First-principles data

Within r²SCAN, the NbCr (110) surface in Pm-3m (4.3 Å slab) is found to have a density of states within about 0.2 eV of the Fermi level of 1.000 states/eV per atom, a spin polarisation near the Fermi level of -23.59 % and a largest spin moment on one atom of 2.536 μB. Ru incorporated on the Fe sublattice in Y2Fe2CSn2 in C2/m (1 of 8 replaced) was studied in GGA-PBEsol, where its lattice constant a equals 11.09 Å, its lattice constant b equals 4.066 Å, its lattice constant c equals 7.098 Å, its mean distance from the doped site to its nearest neighbour equals 1.866 Å and its change in volume per atom equals 0.984 %. Within GGA-PBEsol, Ba incorporated on the Sr sublattice (site 2 of 2) in Sr3BiO6 in R-3 (x_Ba = 16.7%) is found to have a density of states within about 0.4 eV of the Fermi level of 1.021 states/eV per atom. the Co3Ga2 (110) surface in P4/mmm (7.9 Å slab) was studied in GGA-PBEsol, where its density of states within about 0.2 eV of the Fermi level equals 0.811 states/eV per atom, its spin polarisation near the Fermi level equals -29.46 % and its largest spin moment on one atom equals 1.839 μB. Within r²SCAN, Rh substituting for Co in CoPdP in P4/nmm (1 in 8) is found to have a lattice constant a of 3.616 Å, a lattice constant c of 5.817 Å, a mean distance from the doped site to its 4 nearest neighbours of 2.290 Å and a change in volume per atom of 2.080 %. Within r²SCAN, Ca4Pt4Si3Ge in R3 is found to have a volume of 22 Å³ per atom. the Ag2AuGaF6 (010) surface in C2/m (4.3 Å slab) was studied in HISS, where its electron affinity equals 3.5 eV. TaV2Ru in F-43m was studied in PET-OMat-S (machine-learned potential), where its formation energy equals -0.2 eV per atom.